Calculated properties

α-cristobalite SiO₂(101) with a single-silanol density of 4.9 nm⁻², band of the Si-O stretch of OH bonded to Si (mixed with the motion of the slab's own bonds; the higher in wavenumber of 2 such; 2 modes per cell) at the reacting site after the step O-SiMe3* + SiCl4 → O-SiCl3* + SiMe3Cl (earlier: SiMe3(NMe2) binds at O-H and loses NMe2 as HNMe2), 1.6 nm² supercell by r2SCAN+rVV10 (remark: such values missed their lab check in r2SCAN+rVV10; the product may have lower forms) => intensity-weighted ⟨ν̃_harm⟩ 986 cm-1, harmonic vibrational frequency upon H-to-D isotopic substitution 960 cm-1